First-principles data

orthorhombic intermetallic Mn2FePb3 (Cmmm, orthorhombic) by GGA-PBEsol => E_form 0.32 eV atom⁻¹
Heusler AlPd2Ti (Fm-3m, cubic) by GGA-PBEsol => E_form -0.77 eV atom⁻¹
tetragonal intermetallic Fe5Pb (P4/mmm, tetragonal) by LDA (remark: doubtful: it includes the strain energy of another functional's geometry) => E_form 0.42 eV atom⁻¹
ScInCS (P2/m) by OFR2 (remark: doubtful: it includes the strain energy of another functional's geometry) => E_form -0.61 eV atom⁻¹
monoclinic intermetallic TiAu6Sn (C2/m, monoclinic) by GGA-PBEsol => E_form -0.21 eV atom⁻¹
triclinic CdMgGe2As4 (P1, triclinic) by optB88-vdW (remark: doubtful: it includes the strain energy of another functional's geometry) => E_form -0.16 eV atom⁻¹
Fe3Sn2 (R-3m) by GGA-PBEsol => E_form -0.05 eV atom⁻¹
CrTa4ZrB6 (P2/m) by r2SCAN+rVV10 => E_form -0.51 eV atom⁻¹